Computed values

amorphous WO3 with 4.1 OH/nm² (model of the native oxide on W), reaction C3H9OSi* + H* → C3H10OSi at a full inhibitor layer of (dimethylamino)trimethylsilane (bound by SiMe3(NMe2) + H* → SiC3H9* + C2H7N; 2.7 per nm²), 1.46 nm² surface unit cell / rev-vdW-DF2//r2SCAN+rVV10 (remark: r2SCAN+rVV10 missed its lab check on layers' densities and losses; one patch of a glass that a learned potential made) / reaction energy with products at infinite separation 2.44 eV
amorphous HfO2/amorphous InGaZnO4 heterostructure, Ga atom (bonded to 4 O at 1.82 to 1.90 Å; 2.9 Å from the defect's centre; 6.9 Å into the amorphous InGaZnO4 from the interface) at an O vacancy (charge +2; 5.2 Å into the amorphous InGaZnO4 from the interface) in a stack / PBEsol ΔSCF on HSE06 geometries (remark: atoms' shifts narrowly missed their lab check; one small model of the interface; includes a wider rearrangement of the stack; atoms move off their sites) / Ga 2p core-level shift (CLS) referenced to the same atom in the defect-free cell -0.15 eV / initial-state contribution to the Ga 2p core-level shift relative to the same atom without the defect -0.14 eV / contribution of final-state screening to the gallium 2p XPS shift compared with the same atom without the defect -0.01 eV
gas-phase dissociative electron attachment e⁻ + BH2(NEt2) → BH(NEt2)⁻ + H / B2GP-PLYP-D3(BJ)//ωB97X-D3(BJ) (remark: not checked against measurements) / 0 K thermochemical threshold energy 4.64 eV
a-Si3N4 (4.3 F nm⁻², 4.3 NH nm⁻²), etch step (*N)3SiF + HF(g) + HF(g) → (*N)2SiF2 + *NH + HF(g) (HF breaking the Si-N back bond, with a second HF as the proton's relay), Si site, starting coordination 1 F (1.58 Å) + 3 N (1.73, 1.77, 1.80 Å), rupture of the 1.80 Å bond, lateral cell area 1.16 nm² / r2SCAN+rVV10 (remark: one patch of a glass that a learned potential made; one site of one small amorphous model; the surface is metastable, as it has a lower form; so low a frequency is only rough) / lower limit of the transition-state imaginary vibrational frequency 189 1/cm
neutral Li atom interacting with a neutral Ba atom in vacuum, lowest electronic state obtained, classical binary collision, repulsive part of the potential only, energy in the centre-of-mass frame / scalar-relativistic LDA (remark: not checked against measurements) / momentum transfer cross-section σmt at a collision energy of 100 eV 2.49 Å² / momentum transfer cross-section σmt at a collision energy of 300 eV 1.26 Å² / momentum transfer cross-section σmt at a collision energy of 1000 eV 0.528 Å² / momentum transfer cross-section σmt at a collision energy of 3000 eV 0.209 Å²
Si2Cl6 adsorbed on Ni-terminated δ-Ni2Si(100) (axes b < a < c) / optB88-vdW//rev-vdW-DF2 (remark: the same calculation in rev-vdW-DF2 missed its lab check) / E_ads (negative if bound) -1.19 eV / energy of formation from HCl(g), SiH4(g) and H2(g) -6.10 eV
monoclinic HfO2 (P21/c), Si on Hf's site next to Ti on Hf's site, charge 0, C1 symmetry / RPBE at r2SCAN's lattice / interatomic distance d_Si–O from the defect Si, averaged over 3 adjacent O atoms 1.682 Å
amorphous In-Ga-Zn oxide (In:Ga:Zn = 1:3:6), Ga atom (neighbours O at 1.79, 1.84, 1.88 and 1.90 Å; nearest metal Zn at 2.75 Å; 6.15 Å from the defect) at an O vacancy holding one H (charge 0; as H on metal; the missing O was bonded to 1 Ga and 3 Zn; nearest metals Ga at 1.8 Å, Zn at 1.9 Å, Zn at 2.2 Å, Zn at 2.7 Å and Zn at 3.3 Å) / LAK on r2SCAN geometries (remark: not checked against measurements; a learned potential made the glass; the isotropic part lacks core polarization; this form is never the stable one in HSE06) / Ga-69 isotropic HFCC 52.4 MHz / gallium-69 principal hyperfine value of least magnitude 49.1 MHz / principal ⁶⁹Ga HFCC (middle in magnitude) 49.8 MHz / ⁶⁹Ga HFC tensor principal value of greatest magnitude 58.3 MHz
substitutional silicon on the carbon site in the vicinity of the polar-face 4H-SiC/SiO2 interface, 6.4 Å from the SiO2/4H-SiC(0001) interface (Si face, interface 1), on the SiC side, site bonded to 4 Si / r²SCAN (remark: one site in one model; the same calculation in HSE06 missed its lab check) / thermodynamic charge-state transition energy (+1/0) measured from the valence band top of 4H-SiC 0.09 eV
amorphous SiCN:H dielectric whose H atomic fraction is 39% (represented by Si36N22C28H54), reaction Si-C + HCl → Si-Cl + H-C of one molecule with one Si-C bond, one bond chosen for a low TS, 1.92 Å long, coordination 2 N + 2 C at the attacked Si and 1 H + 3 Si at the leaving C, angles to the bond at that C 93°, 102°, 146° / r2SCAN+rVV10 (remark: this method missed its lab check on reaction energies; the glass is a bond-switching model) / reaction Gibbs energy at 25 °C and 1 bar partial pressure of each gas -0.46 eV / reaction Gibbs energy at 400 °C and 1 bar partial pressure of each gas 0.14 eV / reaction Gibbs energy at 900 °C and 1 bar partial pressure of each gas 0.93 eV
Si(100)-(2×1) with two H atoms per dimer, one at each end, C atom (in CO2; bonded to 2 O, and to Si of the surface) of reacted CO2 (inserted into a surface Si-Si bond), θ = 0.85 nm⁻² / r2SCAN on r2SCAN+rVV10 geometries (remark: other products may be lower) / initial-state Bader charge of C (no core hole) 1.02 e
c-indium sesquioxide, F–F defect pair (F_O–F_i), charge +1, spin 1/2, about C1 symmetry, nucleus: O with 4 In at 2.09 to 2.45 Å and 1 F at 2.39 Å, with the most spin / r2SCAN on HSE06 geometries (remark: in a test radical the isotropic part was over 25% off the all-electron value) / isotropic ¹⁷O HFCC -51.7 MHz / ¹⁷O axial hyperfine parameter b with A∥ = a + 2b -67.4 MHz
gaseous Re(NMe2)⁻, sextet, anion of: (dimethylamido)rhenium / ωB97X-D3(BJ) / zero point energy (ZPE) 2.170 eV
rock-salt scandium monoselenide (Fm-3m), DFT-r2SCAN optimised crystal structure / r²SCAN (remark: the lattice has imaginary phonons at 295 K in one or more functionals) / areal ballistic conductance for transport normal to the (001) plane 0.712 ×10¹⁵ S/m² / areal ballistic conductance for transport normal to the (110) plane 0.793 ×10¹⁵ S/m² / areal ballistic conductance for transport normal to the (111) plane 0.831 ×10¹⁵ S/m²
cubic Mo (molybdenum) (Im-3m), uniaxial tension along [100] superimposed on a constant hydrostatic pressure of 8 GPa, other stress components relaxed, stress and strain relative to the hydrostatic state / r²SCAN / length of the most stretched Mo–Mo bond at 12.5% tensile strain 3.512 Å / length of the most stretched Mo–Mo bond at 15% tensile strain 3.590 Å
tetragonal Al3Zr (zirconium trialuminide) (I4/mmm), Mg incorporated on the Al sublattice (MgAl), D0_23-ordered, aluminum site at Wyckoff 4c / r2SCAN + defect scattering theory (remark: not checked against measurements) / Δρ0,avg/c in the dilute limit 2.71 μΩ cm per at.% / specific residual resistivity along the a axis (dilute limit) 1.65 μΩ cm per at.% / c-axis residual resistivity per atomic percent in the dilute limit 4.82 μΩ cm per at.%
Ru(0001) with its terrace covered by 4.0 Cl per nm², etch step *RuO3 + *Cl → RuO3Cl(g) (the Ru is an adatom, and takes Cl from the terrace), surface unit cell of 1.01 nm² / RPBE//r2SCAN+rVV10 (remark: not checked against measurements; a higher saddle may lie on the way; a lower path may exist; a structure isn't fully relaxed) / kinetic barrier 0.90 eV
hydroxylated α-cristobalite SiO2(101) (single silanols, 4.9 OH/nm²), N atom (in C6H20HfN3O3Sn; bonded to 2 C and Hf; one of 2 alike) of the adsorbed product of the step Sn-O-H* + Hf(NMe2)4 → Sn-O-Hf(NMe2)3* + HNMe2 (earlier: SnCl4 binds at O-H and loses Cl as HCl, then H2O replaces the grafted group's Cl with OH, releasing HCl (three times)), θ = 0.61 nm⁻² / PBEsol ΔSCF on r2SCAN+rVV10 geometries (remark: its lab check passed, but had no case like this; the product may have lower forms) / N 1s BE (vs. E_vac of the adsorbate-free surface, one-point calibration to experiment) 403.43 eV
W(110)-supported Au4 cluster, unreacted with the surface / PBEsol (remark: the same calculation in r2SCAN+rVV10 missed its lab check; a larger cell may hold a lower, longer shape) / energy of the heaped or upright form less the flat-lying form 0.74 eV
bare Cu(111) surface, bis(ethylcyclopentadienyl)ruthenium adsorbed on a full inhibitor layer of 3-hexyne (bound by hexyne → C6H9* + ½ H2; 2.7 per nm²), 1.48 nm² surface unit cell / transition-state theory on optB88-vdW//r2SCAN+rVV10 (remark: not checked against measurements; with estimated vibrations) / Ea(molecular desorption, 250 °C) in the Arrhenius rate law 0.69 eV / log10[k_des,mol (s⁻¹)] at 150 °C 10.1 / log10[k_des,mol (s⁻¹)] at 250 °C 11.6 / log10[k_des,mol (s⁻¹)] at 350 °C 12.7
gas-phase reaction In(tBu)3 → InH(tBu)2 + Me2C=CH2 / PBE0-D3(BJ) (remark: not checked against measurements) / enthalpy of activation at 298 K (one step) 144.3 kJ/mol / entropy of activation at 298 K and 1 bar (one step) -11 J/(mol K)
gaseous SnH(NH2), name: amidohydridotin / binary-encounter-Bethe (BEB) theory on Hartree-Fock orbitals with an ωB97M-V threshold (remark: not checked against measurements) / total electron-impact ionization cross section at 10 eV 0.364 Å² / total electron-impact ionization cross section at 12 eV 1.09 Å² / total electron-impact ionization cross section at 15 eV 2.33 Å² / total electron-impact ionization cross section at 20 eV 4.06 Å² / total electron-impact ionization cross section at 30 eV 6.14 Å² / total electron-impact ionization cross section at 50 eV 7.40 Å²
[WO2(C3H2O4)(OH)(H2O)]⁻(aq), distorted octahedral, singlet, ligand bound by 2 carboxyl O; ligand, in any protonation state: malonate / B3LYP-D4/C-PCM with no outer waters / shortest W–O(carboxyl) bond length 2.035 Å / W–O(ligand carboxyl) bond length (max.) 2.142 Å / shortest bond length from W to oxo 1.734 Å / longest bond length from W to oxo 1.742 Å / bond distance between tungsten and the hydroxyl oxygen 1.925 Å / W–OH2 bond length 2.388 Å
bare α-Al2O3(0001), ordered monolayer of the phosphonic acid C10H6F17O3P (R-PO(OH)2 → RPO3H* + H*, R = 1H,1H,2H,2H-perfluorodecyl, H* on a surface anion) / optB88-vdW on rev-vdW-DF2 geometries (remark: not checked against measurements; a small difference, which magnifies errors; at one density or more, protons moved, so the layer isn't quite the equation's product; at one density or more, includes a rearrangement of the surface) / reaction energy per additional molecule as coverage goes from 2.04 to 2.56 nm⁻² (negative if favourable) -6.0 eV / reaction energy per additional molecule as coverage goes from 2.56 to 3.41 nm⁻² (negative if favourable) -2.7 eV